Computed values

crystal & space group & system & method & remark & result \\
\hline
magnesium ditantalate & P4$_{2}$/mnm & substitutional germanium on the magnesium site (GeMg), 1 of 4 replaced & DFT (LDA) & doubtful: it includes the strain energy of another functional's geometry & substitution energy 4.67 eV \\
silver chromium thiophosphate & P2/c & 2D slab, 1-layer-thick film & hybrid DFT (HSE06) & not the ground state & electron affinity 4.44 eV \\
NbTi$_{2}$CN$_{2}$ & I4mm & (100) face, 7.6 Å thin film & hybrid DFT (HSE06) & doubtful: it includes the strain energy of another functional's geometry & surface energy 3.05 J/m2 \\
TiVMo2N4 & P3m1 & (11-20) surface, 5.6 Å film & hybrid DFT (HSE06) & doubtful: it includes the strain energy of another functional's geometry & surface energy 2.48 J/m2 \\
Y$_{5}$SbBi$_{4}$ & Immm & neutral hydrogen in an interstitial position (H$_{i}$), 30-site supercell & DFT (r2SCAN) & - & largest shift of a host atom 0.308 Å \\
AlB2-type Zn$_{2}$Sc & - & (11$\bar{2}$0) face, 10.7 Å thin film & DFT (r2SCAN) & - & mean distance to the nearest neighbour 2.628 Å; distance between the film's outermost nuclei 8.691 Å; shortest distance between two atoms 2.446 Å \\
HfNiAl intermetallic & P$\bar{6}$2m & substitutional silver on the nickel site (AgNi) (6-fold site), 1 of 9 replaced & MACE-MPA-0 (machine-learned potential) & - & substitution energy 1.82 eV \\
hafnium palladium arsenide (Hf$_{6}$PdAs$_{2}$) & P31m & neutral missing arsenic atom (VAs), vs. pure elements, 27 atoms/cell & DFT (r2SCAN) & - & defect formation energy 4.86 eV \\
RhCu$_{8}$ intermetallic & I4/mmm & - & vdW-DF2 & doubtful: it includes the strain energy of another functional's geometry & energy of formation 0.10 eV/atom \\
Ti$_{3}$NbFe$_{2}$ intermetallic & P4/mmm & (110) face, 10.4 Å thin film & DFT-PBEsol & - & work function 4.33 eV \\
TiAg2 & P6/mmm & (10-11) surface, 11.1 Å film & hybrid DFT (HSE06) & - & work function 4.19 eV \\
strontium rhenium fluoride (SrReF$_{6}$) & Fm$\bar{3}$m & (110) face, 9.2 Å thin film & DFT-PBEsol & - & work function 4.18 eV \\